Crystal & Symmetry & Functional & Shear modulus [GPa] & Young's modulus [GPa] \\
\hline
Mn$_2$Fe$_3$Al$_4$ & P1 & r²SCAN & 58 & 150 \\